TiSi2 (Fddd), interstitial C next to a vacancy of Si, with a the shortest axis and c the longest by RPBE (remark: not checked against measurements) → formation energy relative to the C_Si substitution -0.06 eV, ΔEf relative to the most stable C site (Ti-rich limit set by E_f = 0 for a native defect) 0.24 eV, ΔEf relative to the most stable C site (Si-rich limit set by E_f = 0 for a native defect) 2.01 eV, formation energy above that of the most favorable C site, for chemical potentials at the middle of their allowed range 1.08 eV